Relaxed structures from a DFT study of an ordered monolayer of the aminosilane C12H29NSi (O-H* + R-SiMe2(NMe2) → O-SiMe2R* + HNMe2, R = octyl) on hydroxylated monoclinic ZrO2(-111), with 4.5 bridging OH per nm²; 2.25 molecules per nm², 1 per cell

They can include metastable forms, forms that only their symmetry keeps from distorting, and reference structures, such as a clean host or a free molecule. Many lattices were held, and may come from another functional. Learned potentials proposed many of the starting structures, and made any amorphous part.

A slab (10 C, 26 H, 26 O, 1 Si and 12 Zr atoms), relaxed in rev-vdW-DF2 with the first 15 atoms held:
75
Lattice="6.3199 3.705 0 -5.6504 3.705 0 0 0 42" pbc="T T F"
H 0.136 2.003 1
H 1.789 6.415 1.13
O -0.314 2.756 1.398
O -4.024 3.33 1.663
O 5.015 4.129 2.314
Zr -2.287 2.354 2.646
O -1.501 4.382 2.629
O 2.496 4.404 2.56
Zr 3.741 2.632 3.045
Zr 0.575 3.813 3.099
O 1.75 2.014 3.176
Zr 0.501 0.401 3.403
O 0.239 5.845 3.742
O -0.659 2.231 4.025
O -3.4 3.07 4.239
O 3.781 2.994 5.004
O 1.025 3.877 5.318
O 0.247 0.311 5.548
Zr -0.105 5.735 5.876
Zr -0.257 2.314 6.145
O -1.398 4.17 6.129
Zr -3.363 3.523 6.287
O -2.233 1.73 6.392
Zr 2.776 3.861 6.618
O 1.809 1.845 6.933
O 1.641 5.676 7.097
O 4.577 3.018 7.475
O -0.232 2.66 8.184
O -3.081 3.589 8.513
O 2.454 3.72 8.754
Zr 1.51 1.72 9.104
O 0.015 5.146 9.41
Zr 4.542 3.269 9.469
Zr 2.038 5.699 9.464
O 0.257 0.152 9.598
Zr -1.26 3.54 9.67
O -2.177 1.62 9.988
O -2.363 5.385 10.212
O 0.446 2.76 10.775
H 0.979 3.489 11.181
O 1.803 5.384 11.448
H 5.302 4.1 11.966
H -1.044 6.128 12.114
H -3.777 4.654 12.403
C 5.272 3.176 12.577
Si 1.362 6.184 12.831
H -2.707 3.465 13.209
C -3.736 3.865 13.172
H 0.169 3.401 13.405
H 4.782 3.455 13.524
H -3.939 4.341 14.147
C 0.206 3.99 14.343
H 2.333 4.446 14.274
C 1.368 4.991 14.29
H -0.755 4.537 14.396
H -0.924 1.524 14.555
H 1.381 5.593 15.222
C -0.856 2.007 15.547
H 1.257 2.472 15.461
C 0.293 3.014 15.519
H 4.369 3.169 15.624
H -1.816 2.543 15.687
H 0.246 0.395 16.478
H 0.321 3.58 16.47
C -0.713 0.932 16.625
C 4.459 3.627 16.629
H -2.243 4.745 16.594
H 3.502 4.156 16.803
H -0.064 5.705 17.491
H -0.641 1.412 17.62
C -2.168 5.191 17.601
C -1.032 6.213 17.659
H 2.511 1.957 17.825
H -2.018 4.37 18.32
H 4.676 2.947 18.672

A slab (10 C, 26 H, 26 O, 1 Si and 12 Zr atoms), relaxed in rev-vdW-DF2 with the first 15 atoms held:
75
Lattice="6.3199 3.705 0 -5.6504 3.705 0 0 0 42" pbc="T T F"
H 0.136 2.003 1
H 1.789 6.415 1.13
O -0.314 2.756 1.398
O -4.024 3.33 1.663
O 5.015 4.129 2.314
Zr -2.287 2.354 2.646
O -1.501 4.382 2.629
O 2.496 4.404 2.56
Zr 3.741 2.632 3.045
Zr 0.575 3.813 3.099
O 1.75 2.014 3.176
Zr 0.501 0.401 3.403
O 0.239 5.845 3.742
O -0.659 2.231 4.025
O -3.4 3.07 4.239
O 3.782 2.991 5.005
O 1.026 3.879 5.317
O 0.247 0.31 5.548
Zr -0.103 5.734 5.873
Zr -0.257 2.315 6.146
O -1.398 4.172 6.129
Zr -3.364 3.526 6.29
O -2.234 1.732 6.395
Zr 2.777 3.862 6.617
O 1.805 1.847 6.931
O 1.639 5.675 7.101
O 4.588 3.022 7.476
O -0.233 2.67 8.181
O -3.095 3.596 8.511
O 2.457 3.72 8.741
Zr 1.5 1.726 9.112
O 0.02 5.159 9.43
Zr 4.542 3.274 9.464
Zr 2.032 5.697 9.457
O -5.391 3.853 9.649
Zr -1.265 3.548 9.673
O -2.175 1.638 9.959
O -2.362 5.393 10.196
O 0.442 2.772 10.762
H 0.972 3.531 11.137
O 1.884 5.122 11.419
H 3.787 2.894 12.141
H 5.089 4.164 12.08
H -1.682 3.198 12.464
C 4.199 3.799 12.625
H -3.316 3.943 12.608
Si 2.864 5.136 12.764
C -2.661 3.134 12.977
H 0.805 3.002 13.408
H 4.552 3.469 13.616
H -2.455 3.343 14.042
C 1.331 3.282 14.341
C 1.795 4.745 14.266
H 0.916 5.42 14.251
H 2.213 2.614 14.395
H -0.465 1.244 14.596
H 2.36 5.004 15.184
C 0.411 2.978 15.525
H -0.485 3.628 15.463
C -0.021 1.513 15.572
H 0.873 0.869 15.681
H 4.457 3.149 15.727
H 0.919 3.251 16.471
H -1.915 1.828 16.572
C -1.016 1.189 16.688
C 4.88 3.424 16.712
H -2.673 5.081 16.769
H 0.125 6.49 16.843
H -0.575 1.462 17.666
H 2.973 3.75 17.671
C 3.852 3.09 17.794
C -2.241 5.332 17.753
H -1.388 4.654 17.921
H -3.002 5.113 18.518
H 4.275 3.327 18.787

A slab (10 C, 26 H, 26 O, 1 Si and 12 Zr atoms), relaxed in rev-vdW-DF2 with the first 15 atoms held:
75
Lattice="6.3199 3.705 0 -5.6504 3.705 0 0 0 42" pbc="T T F"
H 0.136 2.003 1
H 1.789 6.415 1.13
O -0.314 2.756 1.398
O -4.024 3.33 1.663
O 5.015 4.129 2.314
Zr -2.287 2.354 2.646
O -1.501 4.382 2.629
O 2.496 4.404 2.56
Zr 3.741 2.632 3.045
Zr 0.575 3.813 3.099
O 1.75 2.014 3.176
Zr 0.501 0.401 3.403
O 0.239 5.845 3.742
O -0.659 2.231 4.025
O -3.4 3.07 4.239
O 3.779 2.986 5.003
O 1.024 3.875 5.318
O 0.248 0.312 5.546
Zr -0.101 5.734 5.872
O -1.393 4.169 6.14
Zr -0.258 2.312 6.155
Zr -3.361 3.527 6.287
O -2.236 1.733 6.388
Zr 2.776 3.862 6.609
O 1.806 1.842 6.937
O 1.646 5.681 7.092
O 4.587 3.038 7.457
O -0.245 2.625 8.201
O -3.079 3.592 8.53
O 2.452 3.709 8.733
Zr 1.509 1.719 9.119
O 0.004 5.131 9.349
Zr 4.545 3.266 9.443
Zr 2.029 5.686 9.444
O -5.391 3.842 9.628
Zr -1.259 3.536 9.695
O -2.19 1.602 9.988
O -2.347 5.409 10.231
O 0.458 2.77 10.772
H 0.976 3.514 11.183
O 1.745 5.264 11.406
H 0.155 0.78 12.327
H -2.597 3.944 12.351
H -1.912 2.293 12.616
H 5.278 3.265 12.861
Si 1.923 6.003 12.881
C -2.66 3.024 12.966
C 0.643 7.369 13.04
H 3.008 3.218 13.449
H -2.389 3.315 13.992
H 0.705 4.192 14.006
H -0.029 0.389 14.058
C 1.65 4.724 14.237
C 2.787 3.71 14.418
H 3.715 4.242 14.703
H -1.55 5.074 14.775
H 1.623 2.028 15.097
H 1.465 5.253 15.193
C 2.483 2.628 15.455
H -0.86 2.871 15.737
C -1.984 5.406 15.737
H -3.232 3.678 16.1
H -1.181 5.971 16.246
H 2.147 3.103 16.398
H -0.196 0.547 16.619
C -2.364 4.182 16.572
C -1.233 3.167 16.737
H 3.796 5.162 17.005
H -0.373 3.646 17.245
C -1.649 1.913 17.507
C -0.527 0.881 17.617
H -2.719 4.508 17.569
H 0.353 1.304 18.129
H 5.474 3.693 18.179
H -1.993 2.201 18.517
